Calculated properties

NiAgCu2 (space group P2/m) / HSE06 / calculated band gap: 0.0 eV
Zr₃Nb₃Ir₂ (space group Pmm2), in the unit cell of Ti₃Nb₃Ir₂ / r²SCAN / density of states within about 0.2 eV of the Fermi level: 0.703 states/eV per atom / shear modulus (Hill average): 91.22 GPa / Young's modulus (Hill average): 247.6 GPa / Poisson's ratio (Hill average): 0.357 / longitudinal speed of sound in a polycrystal: 5.867 km/s / transverse speed of sound in a polycrystal: 2.765 km/s
Mn₂Ti₃AlS₈ (space group R3̄m) / PET-OMat-S (machine-learned potential) / energy of formation: -1.1 eV per atom
Mn₂FeGe₃ (space group Cmmm) / LDA / bulk modulus: 175 GPa
SnS2, sheet, +2.4% biaxial strain in its plane / PET-OMAD-S (machine-learned potential) / energy relative to the unstrained cell: 11.40 meV/atom / mean in-plane stress, positive in tension: 1.891 N/m
Ti₃VO₈ (space group Pm) / PET-OMat-S (machine-learned potential) / lowest optical phonon at the zone centre (negative if imaginary): 25.73 cm⁻¹
C₈H₆O₄S₂W (space group P1̄) / HSE06+D3 / calculated smallest direct gap: 2.652 eV / hole mass (harmonic mean over directions): 3.647 m_e
TaRuFeIn (space group F4̄3m) / RPA@r2SCAN / energy of formation: -0.2 eV per atom